formula & symmetry & system & method & result \\
\hline
Pb$_{2}$BiTaO$_{6}$ (lead bismuth tantalum oxide) & No. 123 & at 3 GPa & revTPSS & calculated band gap 0.00 eV \\
TiPdZn$_{2}$ intermetallic & No. 225 & - & AM05 & DOS within ~0.2 eV of E$_{F}$ 0.492 states/eV per atom; Fermi velocity averaged over the Fermi surface 3.164 10⁵ m/s \\
K$_{2}$NaCl$_{3}$ (potassium sodium chloride) & No. 139 & ε$_{biax}$ = -1% in the (001) plane & PBE & harmonic mean of the directional hole effective masses 1.899 m_0; E(ε) − E(0) 1.464 meV/atom; mean in-plane stress (negative in compression) -0.474 GPa \\
Zn$_{3}$Bi$_{2}$ intermetallic & No. 224 & at 6 GPa & PW91 & cell volume per atom 25.1 Å³/atom \\